First-principles data

formula & space group & system & theory & remark & result \\
\hline
YSc$_2$N$_3$ & P-3m1 & point defect V$_{N}$ (q = 0) (next to 6 Sc), 24-atom cell & DFT (PBE) & - & N(E) within ~0.4 eV of E$_F$ 0.169 states/eV per atom \\
PbCdS$_2$ & Pmn2$_1$ & point defect Bi$_{Pb}$, 25% Bi & DFT (PBEsol) & - & lattice constant a 3.864 Å; b lattice parameter 7.118 Å; length of lattice vector c 6.802 Å; ⟨d$_{NN}$⟩ (dopant site, 6-fold coordination) 2.862 Å; lattice volume change on a per-atom basis -1.007 % \\
W3Mo2Si10 & C2/m & neutral Mo vacancy, 30-atom cell, from the pure elements & DFT (r2SCAN) & - & E$_{form}$ 3.90 eV \\
In3P2Sb & I-4m2 & (100) surface, 10.8 Å film & DFT (LDA) & - & electron affinity χ 4.39 eV \\
Sc2Ge2S5 & P-3m1 & sheet, 1 layer & DFT (LDA) & - & E$_{vac}$ − E$_{VBM}$ 6.29 eV \\
WAu$_3$ & Fm-3m & - & DFT (r2SCAN) & - & E$_f$ 0.59 eV atom⁻¹ \\
ordered GaAs$_{0.5}$Sb$_{0.5}$(11-20) surface & P3m1 & 10.6 Å film & SCAN & doubtful: it includes the strain energy of another functional's geometry & surface energy 0.49 J/m^2 \\
V$_2$AlC MAX phase & - & point defect In$_{Al}$, 1 in 8 & DFT (PBE) & - & energy of substitution 0.83 eV \\
SnSiO4 & Pnc2 & - & DFT (PBEsol) & - & average volume per atom 9.8 Å³ per atom \\
NiPdGe$_2$(100) surface & Pmn2$_1$ & 7.0 Å film & optB86b-vdW & - & E$_{vac}$ − E$_F$ 4.68 eV \\
PdNiSi & P31m & point defect Zn$_{Si}$ (next to 6 Ni and 3 Pd), 1 in 9 & PET-OMAD-S (machine-learned potential) & - & energy of substitution 1.67 eV \\
GaAlNAs & R3m & (11-20) surface, 3.6 Å film & DFT (PBEsol) & - & computed minimum direct band gap 2.315 eV \\